SevenNet-0 (machine-learned potential) gives neutral V_{Si} in GeSiN2O (P2_1, no. 4) (30-atom cell, chemical potentials of the pure elements) a defect formation enthalpy ΔHf of 12.2 eV.

MACE-MPA-0 (machine-learned potential) predicts that a neutral O vacancy (4-fold site) in Cd2Ta2O7 (Fd-3m) (44-atom cell, from the pure elements) has a defect formation enthalpy ΔHf of 4.1 eV.

PBEsol+D3 gives neutral Zn_{Cd} (site 1 of 2) in ZnCd2Mg2Te5 (Cm, no. 8) (30-atom cell, chemical potentials of the pure elements) (remark: doubtful: it includes the strain energy of another functional's geometry) a defect formation enthalpy ΔHf of 0.3 eV.

GGA-PBE predicts that a neutral Si vacancy (site 1 of 5) in W4GeSi7 (Amm2) (24-atom cell, from the pure elements) has a defect formation enthalpy ΔHf of 2.3 eV.

MACE-MPA-0 (machine-learned potential) gives neutral V_{Mg} in CuMgP (Pnma, no. 62) (24-atom cell, chemical potentials of the pure elements) a defect formation enthalpy ΔHf of 1.3 eV.

GGA-PBEsol predicts that neutral V_{Zr} (site 2 of 2) in Zr2GeSiO8 (I-4, no. 82) (24-atom cell, chemical potentials of the pure elements) has a defect formation enthalpy ΔHf of 16.8 eV.

PBE+D3 gives a neutral P vacancy (next to 3 Al and 1 Ga) in InGaAlP3 (P3m1) (36-atom cell, from the pure elements) (remark: doubtful: it includes the strain energy of another functional's geometry) a defect formation enthalpy ΔHf of 4.3 eV.

PET-OMat-S (machine-learned potential) gives a neutral Fe-on-Ni antisite in Fe6PtNi (Fm-3m) (32-atom cell, from the pure elements) a defect formation enthalpy ΔHf of 0.5 eV.

GGA-PBE predicts that neutral V_{Na} in KNaCl2 (P4/mmm, no. 123) (32-atom cell, chemical potentials of the pure elements) has a defect formation enthalpy ΔHf of 4.5 eV.

SevenNet-0 (machine-learned potential) predicts that neutral V_{Pt} (site 2 of 3) in Pt3CoSi4 (Pm, no. 6) (32-atom cell, chemical potentials of the pure elements) has a defect formation enthalpy ΔHf of 1.7 eV.

PET-OMat-S (machine-learned potential) predicts that a neutral N vacancy in TaNb2N3 (P-62m) (36-atom cell, from the pure elements) has a defect formation enthalpy ΔHf of 3.7 eV.

MACE-MPA-0 (machine-learned potential) predicts that neutral O_{i} in ZnCu2Zr3 (Fd-3m, no. 227) (24-atom cell, chemical potentials of the pure elements) has a defect formation enthalpy ΔHf of -5.5 eV.

GGA-PBE gives neutral Hf_{Zr} (4-fold site) in TiZr2HfO8 (I-4, no. 82) (24-atom cell, chemical potentials of the pure elements) (remark: doubtful: it includes the strain energy of another functional's geometry) a defect formation enthalpy ΔHf of 0.0 eV.

PET-OMat-S (machine-learned potential) predicts that neutral V_{Zn} in ZnCdO2 (R3m, no. 160) (28-atom cell, chemical potentials of the pure elements) has a defect formation enthalpy ΔHf of 5.2 eV.

GGA-PBE gives a neutral Ti vacancy (site 1 of 2) in Hf2Ti4C3N3 (C2) (36-atom cell, from the pure elements) a defect formation enthalpy ΔHf of 5.2 eV.

GGA-PBEsol gives neutral V_{P} in FeLiP (P4/nmm, no. 129) (24-atom cell, chemical potentials of the pure elements) (remark: doubtful) a defect formation enthalpy ΔHf of 4.1 eV.

GGA-PBE gives neutral V_{Li} in LiAsSe2 (C2/m, no. 12) (32-atom cell, chemical potentials of the pure elements) (remark: doubtful: it includes the strain energy of another functional's geometry) a defect formation enthalpy ΔHf of 2.8 eV.

MACE-MPA-0 (machine-learned potential) gives neutral V_{Sb} in half-Heusler PdYSb (24-atom cell, chemical potentials of the pure elements) a defect formation enthalpy ΔHf of 3.7 eV.

MACE-MPA-0 (machine-learned potential) gives neutral Mo_{W} in MoWSTe3 (P3m1, no. 156) (24-atom cell, chemical potentials of the pure elements) (remark: doubtful: it includes the strain energy of another functional's geometry) a defect formation enthalpy ΔHf of -0.3 eV.

GGA-PBEsol predicts that neutral V_{Ge} in a sheet of SnGeC2 (32-atom cell, chemical potentials of the pure elements) (remark: doubtful) has a defect formation enthalpy ΔHf of 7.5 eV.

PET-OMat-S (machine-learned potential) predicts that a neutral Cl vacancy in BiSeCl (Pnma) (24-atom cell, from the pure elements) has a defect formation enthalpy ΔHf of 2.4 eV.

GGA-PBE gives a neutral Ge vacancy in GeSiO4 (Cmmm) (24-atom cell, from the pure elements) (remark: doubtful: it includes the strain energy of another functional's geometry) a defect formation enthalpy ΔHf of 10.1 eV.

r²SCAN gives neutral O_{i} in InKS2 (R-3m, no. 166) (28-atom cell, chemical potentials of the pure elements) a defect formation enthalpy ΔHf of -0.9 eV.

GGA-PBEsol gives neutral V_{N} in MoWN2 (P6_3/mmc, no. 194) (32-atom cell, chemical potentials of the pure elements) a defect formation enthalpy ΔHf of 1.4 eV.

GGA-PBE gives neutral F_{i} in NbTaLi2O6 (R3, no. 146) (40-atom cell, chemical potentials of the pure elements) a defect formation enthalpy ΔHf of 1.0 eV.

PET-OMAD-S (machine-learned potential) predicts that neutral V_{Hf} in a sheet of HfTe2 (Te-rich case, periodic cell with 36 atoms) has a defect formation enthalpy ΔHf of 2.0 eV.

PET-OMat-S (machine-learned potential) predicts that neutral V_{Nb} in NbTaHfC3 (Imm2, no. 44) (30-atom cell, chemical potentials of the pure elements) has a defect formation enthalpy ΔHf of 4.8 eV.

PW91 gives neutral V_{Li} in Heusler InAg2Li (32-atom cell, chemical potentials of the pure elements) a defect formation enthalpy ΔHf of 1.6 eV.

GGA-PBE gives neutral V_{Ga} in GaAlInN3 (Pmm2, no. 25) (24-atom cell, chemical potentials of the pure elements) a defect formation enthalpy ΔHf of 7.0 eV.

MACE-MPA-0 (machine-learned potential) gives a neutral Cu vacancy (4-fold site) in Cu2O (R-3m) (24-atom cell, O-rich) a defect formation enthalpy ΔHf of -0.9 eV.

GGA-PBE gives neutral Al_{i} in Al2MgS2Se2 (I4_1md, no. 109) (28-atom cell, chemical potentials of the pure elements) (remark: doubtful: it includes the strain energy of another functional's geometry) a defect formation enthalpy ΔHf of 3.0 eV.

GGA-PBEsol gives neutral B_{Al} (site 2 of 2) in AlInBN3 (Cm, no. 8) (36-atom cell, chemical potentials of the pure elements) a defect formation enthalpy ΔHf of 1.2 eV.